Computed values

Compound  Symmetry  Case  Theory  Remark  Result
cubic diamond (carbon)  -  substitutional Ru impurity (Ru_C), charge -1, spin 1/2, about C3v symmetry, nucleus: Ru with 12 C at 1.81 to 2.58 Å, part of the defect and with the most spin  HSE06  not checked against measurements  e²Qq/h for ¹⁰¹Ru -331 MHz; EFG asymmetry parameter η 0.00
amorphous In-Ga-O with In:Ga = 2:1  -  In atom (bonded to 6 O; 2.72 Å from the defect) at an O vacancy holding two H (charge +2; as one H on metal and a hydroxyl; the missing O was bonded to 2 In and 1 Ga; nearest metals Ga at 1.9 Å, In at 2.2 Å, In at 2.2 Å, In at 3.4 Å and In at 3.7 Å)  HSE06 on r2SCAN geometries  such values missed their lab check, which had only other elements; a learned potential made the glass  ¹¹⁵In nuclear quadrupole coupling constant (C_Q) 288 MHz
the gas-phase ligand exchange MoO2Cl2 + GeH4 → MoH(O)2Cl + GeH3Cl  -  -  r2SCAN-D4//ωB97X-D3(BJ)  not checked against measurements  enthalpy of the singlet transition state relative to the separated reactants at 298 K 120.2 kJ mol⁻¹
chlorinated α-Al2O3(0001), with 5.1 terminal Cl and 5.1 bridging OH per nm²  -  C atom (in C9H24HfN3; bonded to 3 H and N; one of 3 alike) of the adsorbed product of the step O-H* + Hf(NEtMe)4 → O-Hf(NEtMe)3* + HNEtMe, adsorbate coverage of 0.73 per nm²  PBEsol ΔSCF on r2SCAN+rVV10 geometries  its lab check passed, but had no case like this; the product may have lower forms  binding energy E_b of the carbon 1s level with respect to the vacuum level of the surface without adsorbates (calibrated to one measured line) 291.99 eV
zircon (ZrSiO4)  -  P-on-Si substitution adjacent to an Al-on-Si substitution (P_Si–Al_Si), charge 0, atom: P with 4 O at 1.54 Å, part of the defect  r2SCAN ΔSCF  such values missed their lab check, which had only other elements  P 2p core-level binding energy shift relative to substitutional P on the Si site in charge state +1 -0.27 eV; initial-state contribution to the P 2p core-level shift relative to substitutional P on the Si site in charge state +1 -0.27 eV; final-state screening term in ΔE_B(P 2p) relative to P_Si(q = +1) 0.00 eV
HfO2  Pca21  Zr on Hf's site, net spin 0 μB at charge 0 and 1 μB at charge -1  r2SCAN + one-dimensional multiphonon theory with HSE06 coupling  from an extrapolated curve; such values missed their lab check badly, and real capture can be far faster  direct MPE electron capture cross section at room temperature (initial charge 0) 2.9e-16 cm²
amorphous SiO2 slab bearing 4.1 OH per square nanometer of surface  -  band of the Si-O stretch of OH bonded to Hf and Si (one mode per cell) at the reacting site after the step O-H* + HfCl4 → O-HfCl3* + HCl, 1.5 nm² surface cell  rev-vdW-DF2  not checked against measurements; one small patch, and a learned potential made the glass; the product may have lower forms  infrared intensity per cell for polarization perpendicular to the surface 20 km/mol
non-crystalline In–Ga–Zn oxide with [In]:[Ga]:[Zn] = 3:2:1  -  Zn atom (neighbours O at 1.92, 2.00, 2.01 and 2.05 Å; nearest metal Ga at 2.99 Å; 2.05 Å from the defect) at an O vacancy with one H 3.4 Å away (charge 0; as H on metal; the missing O was bonded to 1 Ga and 3 Zn; the metals nearest to the vacant site are Zn at 1.7 Å, Ga at 1.8 Å, Zn at 2.0 Å, In at 3.2 Å and Ga at 3.5 Å)  HSE06 on r2SCAN geometries  not checked against measurements; a learned potential made the glass; the isotropic part lacks core polarization; this form is never the stable one in HSE06  ⁶⁷Zn isotropic hf coupling -7.8 MHz; ⁶⁷Zn hyperfine tensor eigenvalue closest to zero -7.0 MHz; ⁶⁷Zn HFC tensor principal value of intermediate magnitude -7.5 MHz; ⁶⁷Zn hyperfine coupling A_zz (largest-magnitude principal value) -9.0 MHz
Nb at the Σ5 (310)[001] symmetric tilt grain boundary in fcc Ir  -  substituting on the most open Ir site, one solute atom per 0.94 nm²  r²SCAN  this method missed its lab check  E_seg relative to a substitutional site in bulk Ir (negative if bound) -0.30 eV
wurtzite aluminum nitride  P63mc, #186  interstitial N adjacent to a Hf-on-Al substitution (N_i–Hf_Al), defect charge of 0  r²SCAN  such values missed their lab check, which had only other elements  defect-induced change in the 2p binding energy of one aluminum atom 5.8 Å from the center of the defect (initial-state model, relative to the perfect crystal) 0.33 eV
gaseous SbH2(OSiMe3)  -  name: dihydrido(trimethylsiloxo)antimony  binary-encounter-Bethe (BEB) theory on G0W0 levels//ωB97X-D3(BJ)  not checked against measurements  total electron impact ionisation cross-section at 70 eV 20.0 Å²; total electron impact ionisation cross-section at 100 eV 19.1 Å²; total electron impact ionisation cross-section at 200 eV 14.8 Å²; total electron impact ionisation cross-section at 500 eV 8.47 Å²; total electron impact ionisation cross-section at 1000 eV 5.09 Å²
diamond cubic silicon  Fd-3m, #227  F interstitial adjacent to a substitutional Pt impurity (F_i–Pt_Si), most stable geometry for each charge state  r²SCAN  -  charge-state transition level (+/0) referenced to the VBM 0.45 eV; pressure coefficient of ε(+1/0) − E_V 25 meV/GPa; pressure coefficient of the depth of the (+1/0) charge transition level below the conduction band edge -43 meV/GPa
Ru50Mo50 in the amorphous state  -  melt-quenched, static structure  r2SCAN + Kubo-Greenwood on PBEsol geometries  this method missed its lab check on glasses; a learned potential made the glass  zero-temperature resistivity 106 μΩ-cm
polar orthorhombic (Pca21) Hf0.5Zr0.5O2 with Sr on 6.25% of the cation sites and Nb on 12.5% of the cation sites  -  zero stress, one Hf13Zr13Nb4Sr2O64 SQS supercell, coherent switching, oxygen moving across the cation planes, Pbcm pathway  r²SCAN  the same calculation in r2SCAN+rVV10 missed its lab check; real films switch at far lower fields  homogeneous-switching coercive field from the path's steepest slope, forward 14.2 MV/cm; E_c,int from the path's maximum slope, backward direction 16.6 MV/cm
amorphous In2O3  -  O atom (bonded to 4 In; 2.77 Å from the defect) at an O vacancy holding two H (charge +2; as one H on metal and a hydroxyl; the missing O was bonded to 3 In; nearest metals In at 2.2 Å, In at 2.3 Å, In at 2.4 Å, In at 3.2 Å and In at 3.2 Å)  r²SCAN  such values missed their lab check; a learned potential made the glass  C_Q(¹⁷O) 1.96 MHz; EFG asymmetry parameter η 0.49
F diffusion into the Si-terminated IrSi(011) surface  -  axis convention b < a < c, θ(F) = 1.3 nm⁻², hop from the preferred site 0–2.15 Å deep to the preferred site 2.15–4.3 Å deep  r2SCAN+rVV10 + harmonic transition-state theory on rescaled rev-vdW-DF2 geometries and vibrations  not checked against measurements; a host atom moved far off its site; a whole plane shifted sideways, so it may depend on the slab's size  decadic logarithm of the 200 °C rate coefficient in s⁻¹ 1.1; decadic logarithm of the 300 °C rate coefficient in s⁻¹ 3.1; decadic logarithm of the 400 °C rate coefficient in s⁻¹ 4.5
reaction Cu(hfac)2(g) + chd(g) → Cu(s) + 2 Hhfac(g) + C6H6(g)  -  Hhfac: hexafluoroacetylacetone (enol), chd: 1,3-cyclohexadiene, hfac: hexafluoroacetylacetonate  ωB97M-V with measured sublimation enthalpies  this method missed its lab check  298 K reaction enthalpy -0.91 eV
tantalum trialuminide (TaAl3)  I4/mmm, #139  D0₂₂ structure, compressive loading in the [100] direction, remaining stresses relaxed  r²SCAN  -  strain perpendicular to both the compression axis and [010] at 11% axial shortening 2.6 %; strain perpendicular to both the compression axis and [010] at 11.6% axial shortening 2.8 %; strain perpendicular to both the compression axis and [010] at 12% axial shortening 3.0 %; strain perpendicular to both the compression axis and [010] at 12.5% axial shortening 3.2 %; strain perpendicular to both the compression axis and [010] at 13% axial shortening 3.4 %; strain perpendicular to both the compression axis and [010] at 14% axial shortening 4.0 %
atomic Si on the Ru(10-11) surface  -  1.5 Si atoms/nm², most stable site  BEEF-vdW on rescaled rev-vdW-DF2 geometries  the same calculation in rev-vdW-DF2 missed its lab check on pure metals  adsorption energy of Si referenced to solid Si, negative if exothermic -1.66 eV
molybdenum disilicide (MoSi2)  I4/mmm, #139  brittle cleavage along a (001) sheet of Ir solutes occupying Mo lattice sites, C11b-type structure, Ir coverage 2.44 nm⁻² (1 per 4 in-plane primitive cells), neutral supercell, cut across a 1.33 Å interplanar gap, both faces Si-terminated  r²SCAN  -  cleavage stress σ at an opening of 2.2 Å (unrelaxed) 4.42 GPa
transition state of the gas-phase protolysis Ru(acac)2(CO)2 + N2H4 → Ru(NH2NH)(acac)(CO)2 + Hacac  -  singlet path; Hacac: acetylacetone (enol), acac: acetylacetonate  ωB97X-D3(BJ)  -  distance between the H and O atoms of the bond being made 0.99 Å; H–O Mayer bond order (forming bond) 0.87
amorphous phase of Al3O3N  -  one N2 molecule, lowest-energy solute site in one amorphous cell, centred 2.15 Å from the nearest atom of the solute-free host, minimum solute–host separation r(N–Al) = 2.36 Å  rev-vdW-DF2 on r2SCAN+rVV10 geometries  not checked against measurements; a learned potential made the glass; for the intact gas, which may also react with the glass  ΔE_sol (free gas → dissolved state, negative if exothermic) 2.08 eV
4H-silicon carbide  -  Ir interstitial (Ir_i), 4H polytype, charge +2, spin 1/2, about Cs symmetry, nucleus: Si with 4 C at 1.87 to 1.88 Å, 3.76 Å from the atom with the most spin  DD-PBE0 on HSE06 geometries  this charge is never the stable one; sensitive to the k-mesh  Voronoi spin population of the atom 0.023 electrons
near-interfacial V_O center in the SiO2 (amorphous)/β-Ga2O3(-201) stack  -  0.9 Å into β-Ga2O3 from interface 2, site bonded to 3 Ga  HSE06  one site in one model; shallow levels aren't counted  stable charge state q for E_F at valence-band maximum of β-Ga2O3 2 e; preferred charge state for Fermi level at CBM (β-Ga2O3) 0.00 e
non-crystalline In–Ga–Zn oxide with [In]:[Ga]:[Zn] = 2:1:3  -  O atom (bonded to 2 Ga and 1 Zn; 3.10 Å from the defect) at interstitial H (charge +1; as a hydroxyl; nearest metals Ga at 2.5 Å, In at 2.5 Å, Ga at 2.8 Å, Zn at 2.9 Å and In at 2.9 Å)  HSE06 on r2SCAN geometries  such values missed their lab check; a learned potential made the glass  C_Q(¹⁷O) 6.08 MHz
vacuum-separated Hf0.5Zr0.5O2 (111) slab containing 6 cation planes and constructed from the non-centrosymmetric orthorhombic structure (space group Pca2_1)  -  c polar axis, Hf and Zr ordered in alternate planes, 1×2 lateral cell, 2 pairs of OH⁻ (positive face) and H⁺ (negative face), 2 La at Hf sites plus 1 O vacancy per 91 Å² cell, dopants in the surface cation layer of the negative face  r2SCAN on r2SCAN+rVV10 geometries  the same calculation in r2SCAN+rVV10 missed its lab check; includes a lasting rearrangement of the host  segregation energy relative to the film center (negative if favorable) -1.813 eV per La
Ge(100)-(2×1) with one H on each dimer atom and adsorbed W(CO)6  -  molecularly adsorbed at 0.78 per nm²  r2SCAN+rVV10  -  Q_Bader(adsorbate), net -0.06 e; shift in the local vacuum level above the surface upon adsorption 0.01 eV
intermediate of the gas-phase ligand exchange PtF6 + SiH3N(CH3)2 → Pt(N(CH3)2)F5 + SiH3F  -  triplet, whose only reacting bonds are the old Pt-F and the new Si-F  ωB97X-D3(BJ)  -  entropy with respect to the infinitely separated reactants (298 K, 1 bar) -118.8 J/(mol K); r(F–N) for the extra bond linking the two reactants 2.13 Å; bond order (Mayer) of the additional F···N bonding interaction between the reactants 0.21; r(F–Si) for the extra bond linking the two reactants 2.57 Å; bond order (Mayer) of the additional F···Si bonding interaction between the reactants 0.14; overall charge on the first reactant's atoms by Hirshfeld (stockholder) partitioning -0.83 e
clean (101) face of TiO2 in the anatase structure  -  C atom (in C8H24N4Ta; bonded to 3 H and N; C-N 1.47 Å; one of 6 alike) of the adsorbed product of the step Ta(NMe2)5 → Ta(NMe2)4* + NMe2*, adsorbate coverage of 0.86 per nm²  r2SCAN ΔSCF on r2SCAN+rVV10 geometries  its lab check passed, but had no case like this; the product may have lower forms  binding energy E_b of the carbon 1s level with respect to the vacuum level of the surface without adsorbates (calibrated to one measured line) 290.75 eV
dissociation of adsorbed N(CH3)3 into CH3N(CH2)CH3* and H* on Al-terminated Ni2Al3(10-11)  -  -  harmonic transition-state theory on optB88-vdW//rev-vdW-DF2  the same calculation in rev-vdW-DF2 missed its lab check on barriers  log10 of the rate constant of the forward reaction in s⁻¹ at 200 °C 1.1; log10 of the rate constant of the forward reaction in s⁻¹ at 300 °C 3.1; log10 of the rate constant of the forward reaction in s⁻¹ at 400 °C 4.5; log10 k_b (s⁻¹ per site, unit coverages) at 300 °C -3.4; log10 of the reactive sticking probability at 300 °C -4.4
isolated Ti adatom on Mo(211)  -  -  transition-state theory on r2SCAN+rVV10  this method missed its lab check on barriers; the program warned about an electronic state; the slab's magnetism may be an artefact; the prefactor is assumed, and may be tenfold off  surface exchange rate per path for the adatom at 25 °C 2.6e-12 s⁻¹; surface exchange rate per path for the adatom at 100 °C 1.8e-07 s⁻¹; surface exchange rate per path for the adatom at 250 °C 0.057 s⁻¹; surface exchange rate per path for the adatom at 400 °C 65 s⁻¹
interstitial-type O defect near the boundary of non-crystalline Al2O3 on non-crystalline InGaZn4O7  -  z = 0.1 Å into a-Al2O3 (z = 0 at interface 1), nearest bonded atoms 2 O at q = +2, 2 Al and 3 Zn at q = -2  HSE06  one site in one model; a metastable level; includes a wider rearrangement of the stack; the defect moves or rebonds away from this site; not converged with the cell's size; this method missed its lab check  defect level (-1/-2) above E_V of a-InGaZn4O7 1.18 eV; (-1/-2) charge transition level below the CBM of amorphous InGaZn4O7 1.29 eV; defect level (-1/-2) above E_V of a-Al2O3 1.04 eV; (-1/-2) charge transition level below the CBM of amorphous Al2O3 4.40 eV